First-principles data

Within r2SCAN+U, monoclinic WInO2 [C2/m, no. 12] (remark: metallic, and in good metals electrons carry most of the heat) is found to have a bulk-to-shear modulus ratio of 4.00, a compressional wave velocity of 3.67 km s⁻¹, a transverse acoustic velocity of 1.59 km s⁻¹, an average speed of sound of 1.80 km s⁻¹, a Debye temperature T_D of 218 K and a minimum lattice thermal conductivity of 0.63 W/m·K. Within r2SCAN meta-GGA, trigonal CaSnO2H2Br2 [P3m1, no. 156] is found to have a principal EFG component V_zz at the Ca site of 3.55 ×10²¹ V/m², a η_Q(Ca) of 0.00, a Ca quadrupolar coupling constant C_Q (absolute value) of 3.50 MHz, a highest Ca NQR frequency of 0.751 MHz, a principal EFG component V_zz at the Sn site of 4.33 ×10²¹ V/m² and a η_Q(Sn) of 0.00. SrCa3Ru2O8 [Iba2] was studied in r2SCAN meta-GGA, where its transport spin polarisation equals -100 %. Within r2SCAN meta-GGA, rhombohedral BiPd6 [R-3m, no. 166] is found to have an ω_p of 4.51 eV, a square root of the mean-square Fermi velocity of 4.99 ×10⁵ m/s, a ρλ of 13.3 ×10⁻¹⁶ Ω m², a lowest free-carrier plasma energy of 2.83 eV, a Drude plasma energy (maximum over directions) of 5.14 eV and an electrical resistivity times electron mean free path (ρ·λ) for transport along the best axis of 10.5 ×10⁻¹⁶ Ω m². Within r2SCAN meta-GGA, monoclinic BiIrMg4 [C2/c, no. 15] is found to have a maximum ρλ over the transport axes of 47.2 ×10⁻¹⁶ Ω m². trigonal Na2TeF6 [P-31m, no. 162] was studied in r2SCAN shifted to the HSE06 gap, where its threshold energy for direct absorption of 1 per micrometer equals 5.42 eV, its computed offset of the absorption onset above the band gap equals 0.03 eV, its threshold energy for direct absorption of 10 per micrometer equals 5.73 eV, its direct absorption coefficient at 589 nm equals 0.00 per μm and its η_max of an ideal 0.5 μm thick solar cell (direct transitions only) equals 0.0 %. orthorhombic IrMg2Sc3 [Cmmm, no. 65] was studied in r2SCAN meta-GGA, where its 400–700 nm absorption cross section per volume of a sphere in water in the small-particle limit equals 21 μm²/μm³ and its 700–1350 nm absorption cross section per volume of a sphere in water in the small-particle limit equals 5.2 μm²/μm³. Mg2ScSbO6 [R3] was studied in r2SCAN meta-GGA, where its band-gap shift per unit pressure equals 42.0 meV/GPa, its computed hydrostatic deformation potential of the gap (dE_g/dlnV) equals -7.22 eV, its computed logarithmic volume derivative of the minimum direct bandgap equals -6.87 eV and its inverse volume compressibility equals 172 GPa. Within r2SCAN meta-GGA, orthorhombic AlNi2Y2 [Cmmm, no. 65] is found to have a formation energy of -0.47 eV/atom. Within HSE06 hybrid DFT, monoclinic C11H8Cl2N2OZn [C2/c, no. 15] is found to have a computed minimum direct energy gap of 4.15 eV and a computed band gap including spin-orbit coupling of 4.15 eV. Ga2(SeO3)3 [P63/m] was studied in r2SCAN meta-GGA, where its C11 equals 69.7 GPa, its C12 equals 41.9 GPa, its C13 equals 24.2 GPa, its C33 equals 145 GPa and its C44 equals 26.1 GPa. Within r2SCAN meta-GGA, tetragonal AuPtPdNi [P4mm, no. 99] is found to have a mean interband ε″ (800–2500 nm) of 46. Within r2SCAN meta-GGA, Cu6AuAl2 [P-1] is found to have an ε_2^inter(0.5 eV) of 85, an ε_2^inter(0.75 eV) of 37, an ε_2^inter(1 eV) of 20, an ε_2^inter(1.25 eV) of 9.5, an ε_2^inter(1.5 eV) of 6.0 and an ε_2^inter(2 eV) of 3.7. Y4PdAg3 [Pmm2] was studied in r2SCAN meta-GGA, where its C11 equals 86.6 GPa, its C12 equals 55.4 GPa, its C13 equals 56.7 GPa, its C22 equals 106 GPa, its C23 equals 64.0 GPa and its C33 equals 113 GPa. trigonal CuGaTe2 (copper gallium telluride) [P3m1, no. 156] was studied in r2SCAN+rVV10, where its volume equals 27.1 Å³ per atom. Within r2SCAN meta-GGA, V2PtC [P63/mmc] is found to have an ε_2^inter(0.5 eV) of 55, an ε_2^inter(0.75 eV) of 41, an ε_2^inter(1 eV) of 49, an ε_2^inter(1.25 eV) of 34, an ε_2^inter(1.5 eV) of 31 and an ε_2^inter(2 eV) of 38. CH9Cl2N5 [P21/c] was studied in r2SCAN+rVV10, where its mean net atomic charge of C from Bader analysis equals 1.80 e, its mean net atomic charge of H from Bader analysis equals 0.48 e, its mean net atomic charge of N from Bader analysis equals -0.93 e and its mean net atomic charge of Cl from Bader analysis equals -0.75 e. tetragonal RhScLa [P4/nmm, no. 129] was studied in r2SCAN meta-GGA, where its wavelength at the reflectance minimum equals 660 nm and its reflectance R(λ_dip) equals 44 %. Within r2SCAN meta-GGA, tetragonal RuCrV2 [P4/mmm, no. 123] is found to have a CIELAB lightness L* of 82, an a* of -1, a color parameter b* of -1 and a C* value in CIELAB color space of 1. rhombohedral HfFr2Te3O12 [R-3m, no. 166] was studied in HSE06 hybrid DFT, where its computed minimum direct energy gap equals 3.81 eV, its computed band gap including spin-orbit coupling equals 3.32 eV and its computed spin-orbit-corrected direct band-gap energy equals 3.73 eV. Within r2SCAN meta-GGA, tetragonal In5CrCa [P4/mmm, no. 123] is found to have a 3d orbital population per Cr atom (occupied states) of 5.0, a centroid of the occupied Cr 3d PDOS (E_F = 0) of -1.92 eV, a 5s orbital population per In atom (occupied states) of 1.2, a centroid of the occupied In 5s PDOS (E_F = 0) of -5.34 eV, a 5p orbital population per In atom (occupied states) of 2.1 and a centroid of the occupied In 5p PDOS (E_F = 0) of -2.79 eV. Within r2SCAN meta-GGA, ZrTi7N8 [Fm-3m] is found to have an ε_2^inter(3 eV) of 1.8 and an ε_2^inter(5 eV) of 6.9. triclinic SrVP2O8 [P-1, no. 2] was studied in r2SCAN+U, where its P–O nearest-neighbor distance equals 1.49 Å, its V–O nearest-neighbor distance equals 1.82 Å and its Sr–O nearest-neighbor distance equals 2.41 Å. Ag2Au3Ge [Cmmm] was studied in r2SCAN meta-GGA, where its 4d orbital population per Ag atom (occupied states) equals 9.9, its centroid of the occupied Ag 4d PDOS (E_F = 0) equals -4.61 eV, its 5d orbital population per Au atom (occupied states) equals 9.7, its centroid of the occupied Au 5d PDOS (E_F = 0) equals -4.57 eV, its 4s orbital population per Ge atom (occupied states) equals 1.8 and its centroid of the occupied Ge 4s PDOS (E_F = 0) equals -8.17 eV.